Computed values

According to HSE06, Ba-site La (La_Ba) in BaCa2CuSr [#10] (1 out of 6) has a substitution energy E_sub of 0.6 eV.

At the HSE06 level, a (010)-oriented GaO3V surface [#63] (slab thickness = 18.1 Å) (remark: not the ground state; doubtful: the cells may be in different spin or electronic states, so their differences needn't come from the stated change) shows an ionization potential of 5.3 eV.

According to WC, a slab cut parallel to the (101) plane of AlTa2 (approximately 10 Å thick, with Ga on the outermost Al sites) has a work function φ of 4.2 eV.

At the r2SCAN level, a neutral Rh antisite on the Ni site (Rh_Ni) in Ga3NiRh2 [#123] (pure-element reservoirs, 24-atom supercell) shows an E_form of -0.6 eV.

At the r2SCAN level, Ti-site Fe (Fe_Ti) in HfInNTi [#164] (1 out of 8) shows a cell length a of 3.167 angstrom, a c of 14.33 angstrom, an average distance from the impurity site to the 3 nearest atoms of 2.162 angstrom and a change in average atomic volume of -0.209 %.

According to PBEsol, F6KLiRh [#149] has a Voigt–Reuss–Hill shear modulus of 12.40 GPa, a VRH-averaged elastic modulus E of 32.47 GPa, an elastic modulus C11 of 47.14 GPa, an elastic modulus C12 of 22.09 GPa, an elastic modulus C13 of 19.27 GPa and an elastic modulus C33 of 40.73 GPa.

At the PET-OMat-S+D3(BJ) (machine-learned potential) level, Al5As2N3 [#5] shows a cell volume per atom of 14 A^3/atom.

According to vdW-DF3-opt2, a (010)-oriented ordered Cd0.5Hg0.5S surface [#26] (slab thickness = 14.3 Å) has an electron affinity (EA) of 5.3 eV.

According to HSE06, a neutral Te self-interstitial (Te_i) in ordered ZnS0.25Te0.75 [#38] (32-atom simulation cell) has a calculated largest energy gap near the Fermi level of 1.893 eV and a calculated energy gap between occupied and unoccupied states of 1.893 eV.

According to HSE06, a neutral As antisite on the Sb site (As_Sb) in As2Ga3Sb [#115] (pure-element reservoirs, 24-atom supercell) (remark: doubtful: it includes the strain energy of another functional's geometry) has an E_form of -0.5 eV.

At the MS-PBEl level, a (001)-oriented Ca2GaPd6 surface [#12] (slab thickness = 11.7 Å) shows a work function φ of 4.7 eV.

According to r2SCAN, Pd-site Lu (Lu_Pd) in pyrite-type palladium diselenide (1 out of 8) has a calculated energy gap between occupied and unoccupied states of 0.000 eV.

According to vdW-DF2, Ba2BiKO5 [#71] (remark: doubtful: it includes the strain energy of another functional's geometry) has a formation energy per atom of -2.1 eV/atom.

At the rSCAN level, Pb substituting for Al in purple plague (AuAl2) [Fm-3m] (1 in 16) (remark: doubtful: it includes the strain energy of another functional's geometry) shows a substitution energy E_sub of 1.6 eV.

According to PBEsol, a slab cut parallel to the (100) plane of CrTa4 (approx. thickness: 7 Å, orientation: {210} (parent cubic basis), substitution: V for outermost Ta) has a work function φ of 4.0 eV.

At the PBEsol level, GeGaF5 [C2/c] shows a calculated VBM–CBM gap of 3.9 eV.

According to HSE06, Zn substituting for Cu (site 1 of 2) in Cu3SbS4 [Pmn21] (1 in 12) has a density of states within about 0.4 eV of the Fermi energy of 0.180 states/eV per atom.

According to HSEsol, Co-site Ge (Ge_Co) in L12 Co3V (1 out of 24) has a density of states within about 0.4 eV of the Fermi energy of 0.361 states/eV per atom.

At the PBEsol level, Y-site Lu (Lu_Y) in CFeY [#131] (1 out of 8) shows a density of states within about 0.4 eV of the Fermi energy of 0.758 states/eV per atom, an electron spin polarization in an energy window around EF of -31.44 %, a net spin magnetisation per cell of 8.955 μ_B and a largest on-site spin moment of 1.198 μ_B.

At the r2SCAN level, the (100) face of BaCoO3 (barium cobaltite) [#63] (slab thickness = 8.5 Å) shows a density of states within about 0.2 eV of the Fermi energy of 0.175 states/eV per atom, an electron spin polarization in an energy window around EF of 49.37 % and a largest on-site spin moment of 1.984 μ_B.

According to PBEsol, a neutral Se vacancy defect (Vac_Se) in GaLiSe4Zn2 [#121] (pure-element reservoirs, 40-atom supercell) has an E_form of 2.9 eV.

According to PBEsol, a neutral Mo vacancy defect (Vac_Mo) (site 1 of 2) in Cr3Mo2N4Ta3 [#99] (48-atom simulation cell) has a density of states within about 0.4 eV of the Fermi energy of 0.474 states/eV per atom, an electron spin polarization in an energy window around EF of 9.94 %, a net spin magnetisation per cell of 6.866 μ_B and a largest on-site spin moment of 1.807 μ_B.

According to LDA, Bi substituting for Ti in TiSi2 [P3212] (1 in 9) has a density of states within about 0.4 eV of the Fermi energy of 0.421 states/eV per atom.

According to HSE06, a neutral Pb vacancy defect (Vac_Pb) (site 1 of 6) in ordered PbS0.5Se0.5 [#6] (pure-element reservoirs, 24-atom supercell) (remark: doubtful: it includes the strain energy of another functional's geometry) has an E_form of 2.4 eV.

According to SCAN+rVV10, the (001) surface of ZrTiN2 [I41/amd] (6.6 Å film) has a density of states within about 0.2 eV of the Fermi energy of 0.435 states/eV per atom.

According to HSEsol, Ag3Au2 [#43] has a density of states within about 0.2 eV of the Fermi energy of 0.239 states/eV per atom.

According to HSE12s, an atomically thin sheet of ClSV [#12] (2-layer stack) (remark: doubtful: the cells may be in different spin or electronic states, so their differences needn't come from the stated change) has a calculated VBM–CBM gap of 2.5 eV.

According to r2SCAN, a (100)-oriented zircon-type ytterbium orthovanadate surface (slab thickness = 7.0 Å) (remark: doubtful) has an electron affinity (EA) of 7.0 eV.

At the r2SCAN level, Ga-site Hg (Hg_Ga) (site 2 of 5) in Ga5Rh3 [#2] (1 out of 20) shows a density of states within about 0.4 eV of the Fermi energy of 0.262 states/eV per atom.

According to r2SCAN, a (100)-oriented Fe7Ir surface [#139] (slab thickness = 6.0 Å) has a γ_surf of 2.5 J m⁻².

At the rev-vdW-DF2 level, a (100)-oriented AsCuIn2S2 surface [#119] (slab thickness = 4.1 Å) shows an electron affinity (EA) of 4.4 eV.

According to SCAN+rVV10, TiTaNi2Al4 [Pmm2] has a cell volume per atom of 14 A^3/atom.